DFT results

double perovskite TbKCs2Cl6, (1 0 0)-oriented surface, terminated by a half layer of Cs, with Cl beneath, from the bulk band edges by HSE (remark: 4f levels left out) → electron affinity 0.47 eV
Ba2La2NiTe2O12 in R-3, (0001) surface, ending in Ba over 3 O, from the bulk band edges by r2SCAN+U → electron affinity 1.16 eV